Within HSE06, HfNb3O6 in R-3 is found to have a heat of formation of -2.79 eV atom⁻¹. Within OFR2, Ni₂AuCd in P4/mmm is found to have a heat of formation of 0.05 eV atom⁻¹. Y₂Ag₃ in I4/mmm was studied in GAM, where its heat of formation equals -0.11 eV atom⁻¹. SrCa₅Se₆ in C2/m was studied in r2SCAN, where its heat of formation equals -2.33 eV atom⁻¹. Within LDA, MgPbSi₂Sb₄ in I-4 (remark: doubtful: it relaxed to a cell whose proportions differ from the given one's by over 8%) is found to have a heat of formation of 0.15 eV atom⁻¹. Within PBEsol, Zr₄InB₂Se in P-6m2 is found to have a heat of formation of -0.80 eV atom⁻¹. Within vdW-DF-cx, TlInSe₂ in R3m is found to have a heat of formation of -0.56 eV atom⁻¹. Hf₂ZrS₄Se₂ in P3m1 was studied in MACE-MPA-0+D3(BJ) (machine-learned potential), where its heat of formation equals -1.58 eV atom⁻¹. Within PET-OMat-S (machine-learned potential), TiAgGa in Amm2 is found to have a heat of formation of -0.19 eV atom⁻¹. Within SevenNet-l3i5+D3(BJ) (machine-learned potential), CsRbLiBi in P2₁/m (remark: doubtful: it relaxed to a cell whose proportions differ from the given one's by over 8%) is found to have a heat of formation of -0.38 eV atom⁻¹. In the lab, CuAl (η2, C2/m) shows a formation enthalpy of -39.9 kJ/mol. CuAl in P6/mmm was studied in PET-OMat-S (machine-learned potential), where its heat of formation equals -0.13 eV atom⁻¹. ordered Mg₀.₂₅Hg₀.₂₅Zn₀.₅Se in P-4m2 was studied in HSE06, where its heat of formation equals -0.85 eV atom⁻¹. Sc₄LiMg in P-1 was studied in LDA (remark: doubtful: it includes the strain energy of another functional's geometry), where its heat of formation equals 0.08 eV atom⁻¹. AgMnInS₃ in P1 was studied in r2SCAN, where its heat of formation equals -0.77 eV atom⁻¹. Within revTPSS, LaAuSb in P3m1 (remark: doubtful: it includes the strain energy of another functional's geometry) is found to have a heat of formation of -0.91 eV atom⁻¹. K₂PbSb₂ in Ibam was studied in SCAN (remark: doubtful: it includes the strain energy of another functional's geometry), where its heat of formation equals -0.33 eV atom⁻¹. Within r2SCAN, ordered Mg₀.₂₅Zn₀.₇₅O in Pmm2 is found to have a heat of formation of -1.93 eV atom⁻¹. Within r2SCAN, Ti₂Ru in P-3m1 is found to have a heat of formation of -0.54 eV atom⁻¹. Ba2SrCaAg in P4/mmm was studied in PBEsol, where its heat of formation equals -0.05 eV atom⁻¹. CaMg₅P₄ in P-3m1 was studied in LDA, where its heat of formation equals -0.84 eV atom⁻¹. SrBeAsH in P3m1 was studied in MACE-MPA-0 (machine-learned potential), where its heat of formation equals -0.75 eV atom⁻¹. Within PBEsol, ordered HgSe₀.₅Te₀.₅ in P3m1 is found to have a heat of formation of -0.16 eV atom⁻¹. Within r2SCAN, La₆BiAsO₁₂ in R-3 is found to have a heat of formation of -3.01 eV atom⁻¹. Y4Rh4Pb3Si in I4mm was studied in r2SCAN, where its heat of formation equals -0.75 eV atom⁻¹. Within TPSS, AuIrSe2 in R-3m (remark: doubtful: it includes the strain energy of another functional's geometry) is found to have a heat of formation of -0.09 eV atom⁻¹. Within PBEsol, SrBeSi2As4 in I-4 (remark: doubtful: it relaxed to a cell whose proportions differ from the given one's by over 8%) is found to have a heat of formation of -0.15 eV atom⁻¹. InTiAl₂Sb₄ in I-4 was studied in PET-OMat-S (machine-learned potential), where its heat of formation equals -0.02 eV atom⁻¹. CrW3Cu4Al4 in I4mm was studied in BEEF-vdW, where its heat of formation equals -0.08 eV atom⁻¹. Within r2SCAN, Au₂SnInSb in P3m1 is found to have a heat of formation of -0.07 eV atom⁻¹. Within HSE06, Ac2Lu2Te3S3 in Cm is found to have a heat of formation of -2.02 eV atom⁻¹. Within PBEsol, TiTa₂Nb₅ in I4/mmm is found to have a heat of formation of 0.01 eV atom⁻¹. Within r2SCAN, ordered CoAlSi₀.₇₅Ge₀.₂₅ in I4mm is found to have a heat of formation of -0.35 eV atom⁻¹.